cadmium orthostannate [Pbam] was studied in r²SCAN with spin–orbit coupling (remark: The undoped crystal's own electrons and holes change the coefficient by 10 μV/K or more up to 10¹⁸ per cm³ at 900 K, and the second set's often at heavier doping and lower temperature too. Those values hang on the gap, and on giving electrons and holes the same relaxation time. r2SCAN usually makes a gap too narrow. HSE06 gives these bands a gap of 2.05 eV), where its intrinsic electrical conductivity divided by the relaxation time at 900 K equals 0.017 ×10¹⁸ per Ω m s.

Within r²SCAN with spin–orbit coupling, BiTe2 [C2/m] (remark: The undoped crystal's own electrons and holes change the coefficient by 10 μV/K or more up to 10¹⁹ per cm³ at 300 K, up to 10¹⁹ at 600 K and up to 10²⁰ at 900 K, and the second set's often at heavier doping and lower temperature too. Those values hang on the gap, and on giving electrons and holes the same relaxation time. r2SCAN usually makes a gap too narrow. HSE06 gives these bands a gap of 0.15 eV) is found to have a σ/τ (no doping, third principal direction, T = 300 K) of 0.077 ×10¹⁸ per Ω m s, a σ/τ (no doping, third principal direction, T = 600 K) of 0.40 ×10¹⁸ per Ω m s and a σ/τ (no doping, third principal direction, T = 900 K) of 1.2 ×10¹⁸ per Ω m s.

lanthanum zirconium sulfide (La2ZrS5) [Pnma] was studied in HSE06 with spin–orbit coupling, where its undoped conductivity σ along lattice vector a divided by scattering time τ at 900 K equals 2.6e-05 ×10¹⁸ per Ω m s, its intrinsic electrical conductivity in the b direction divided by the relaxation time at 900 K equals 4.4e-05 ×10¹⁸ per Ω m s and its σc/τ (undoped, 900 K) equals 4e-05 ×10¹⁸ per Ω m s.

Within r²SCAN with spin–orbit coupling, sodium palladium selenide (Na2PdSe2) [Cmc21] (remark: The undoped crystal's own electrons and holes change the coefficient by 10 μV/K or more up to 10¹⁹ per cm³ at 900 K, and the second set's often at heavier doping and lower temperature too. Those values, of which some even have their sign reversed, hang on the gap, and on giving electrons and holes the same relaxation time. r2SCAN usually makes a gap too narrow. HSE06 gives these bands a gap of 1.54 eV) is found to have an intrinsic electrical conductivity divided by the relaxation time at 600 K of 0.0021 ×10¹⁸ per Ω m s and an intrinsic electrical conductivity divided by the relaxation time at 900 K of 0.074 ×10¹⁸ per Ω m s.

copper zinc tin sulfide [P-42m] was studied in r²SCAN with spin–orbit coupling (remark: The undoped crystal's own electrons and holes change the coefficient by 10 μV/K or more up to 10¹⁸ per cm³ at 300 K, up to 10²⁰ at 600 K and up to 10²⁰ at 900 K, and the second set's often at heavier doping and lower temperature too. Those values, of which some even have their sign reversed, hang on the gap, and on giving electrons and holes the same relaxation time. r2SCAN usually makes a gap too narrow. HSE06 gives these bands a gap of 0.98 eV), where its undoped conductivity σ along lattice vector a divided by scattering time τ at 300 K equals 0.046 ×10¹⁸ per Ω m s, its undoped conductivity σ along lattice vector a divided by scattering time τ at 600 K equals 0.83 ×10¹⁸ per Ω m s, its undoped conductivity σ along lattice vector a divided by scattering time τ at 900 K equals 2.9 ×10¹⁸ per Ω m s, its σc/τ (undoped, 300 K) equals 0.040 ×10¹⁸ per Ω m s, its σc/τ (undoped, 600 K) equals 0.75 ×10¹⁸ per Ω m s and its σc/τ (undoped, 900 K) equals 2.6 ×10¹⁸ per Ω m s.

Within r²SCAN with spin–orbit coupling, antimony(III) telluride [P-3m1] (remark: The undoped crystal's own electrons and holes change the coefficient by 10 μV/K or more up to 10¹⁸ per cm³ at 300 K, up to 10¹⁹ at 600 K and up to 10²⁰ at 900 K, and the second set's often at heavier doping and lower temperature too. Those values hang on the gap, and on giving electrons and holes the same relaxation time. r2SCAN usually makes a gap too narrow. HSE06 gives these bands a gap of 0.16 eV) is found to have an undoped conductivity σ along lattice vector a divided by scattering time τ at 300 K of 0.28 ×10¹⁸ per Ω m s, an undoped conductivity σ along lattice vector a divided by scattering time τ at 600 K of 1.4 ×10¹⁸ per Ω m s, an undoped conductivity σ along lattice vector a divided by scattering time τ at 900 K of 4.0 ×10¹⁸ per Ω m s, a σc/τ (undoped, 300 K) of 0.044 ×10¹⁸ per Ω m s, a σc/τ (undoped, 600 K) of 0.34 ×10¹⁸ per Ω m s and a σc/τ (undoped, 900 K) of 1.3 ×10¹⁸ per Ω m s.

Within r²SCAN with spin–orbit coupling, scandium iridium carbide (Sc3IrC4) [C2/m] (remark: The undoped crystal's own electrons and holes change the coefficient by 10 μV/K or more up to 10²¹ per cm³ at 300 K, up to 10²¹ at 600 K and up to 10²¹ at 900 K, and the second set's often at heavier doping and lower temperature too. Those values hang on the overlap, and on giving electrons and holes the same relaxation time. r2SCAN can close a real gap) is found to have an intrinsic electrical conductivity divided by the relaxation time at 300 K of 62 ×10¹⁸ per Ω m s, an intrinsic electrical conductivity divided by the relaxation time at 600 K of 72 ×10¹⁸ per Ω m s and an intrinsic electrical conductivity divided by the relaxation time at 900 K of 82 ×10¹⁸ per Ω m s.

Within r²SCAN with spin–orbit coupling, orthorhombic BaNi2P4 (remark: The undoped crystal's own electrons and holes change the coefficient by 10 μV/K or more up to 10²¹ per cm³ at 300 K, up to 10²¹ at 600 K and up to 10²¹ at 900 K, and the second set's often at heavier doping and lower temperature too. Those values hang on the overlap, and on giving electrons and holes the same relaxation time. r2SCAN can close a real gap. HSE06 gives these bands no gap) is found to have a σc/τ (undoped, 300 K) of 210 ×10¹⁸ per Ω m s, a σc/τ (undoped, 600 K) of 220 ×10¹⁸ per Ω m s and a σc/τ (undoped, 900 K) of 230 ×10¹⁸ per Ω m s.